Computed values

Compound & Space group & Case & Functional & Wavenumber below which vibrational modes carry 50% of the heat current [cm⁻¹] & Wavenumber below which vibrational modes carry 90% of the heat current [cm⁻¹] \\
\hline
LaBiO3 & Pnma & at 600 K & r²SCAN & 50 & 219 \\